Simulation summary

ordered HgGe0.5Si0.5Sb2 in #82 by HSE06 => cell volume per atom 30.8 Å^3/atom
ScAlN2 in P-3m1 by evGW@r²SCAN => theoretical band gap 1.63 eV
TiCo2ZnGe2 in #164, at the lattice parameters of ScCo2ZnGe2 by TPSS => average DOS within approximately ±0.2 eV of the Fermi level 0.804 states/eV per atom
ordered LiAl0.5Ga0.5I4 in #5, -0.75% uniaxial deformation along [001] by r2SCAN (remark: without LO-TO splitting) => ω_max(Γ) 340 cm^-1